Calculated properties

formula  space group  theory  result
ZrVGe  P4/nmm  DFT (r2SCAN)  mass density 6.99 g/cm^3; formation energy with respect to competing phases -88 meV atom⁻¹; total density of states (TDOS) at EF 0.43 per eV per atom
LiTiV2F15  R3c  r2SCAN+U+rVV10  bulk modulus 25 GPa
Mn5Ga3  Cmmm  DFT (r2SCAN)  maximum atomic magnetic moment μ_max 3.54 μ_B; saturation magnetisation μ_0M_s 0.00 T; abs(P(EF)) 0.00 %; E(lowest non-FM order) − E(FM) -62 meV per magnetic atom
Cs2CuPdI5  P4/mmm  DFT (r2SCAN)  computed lowest direct bandgap 0.50 eV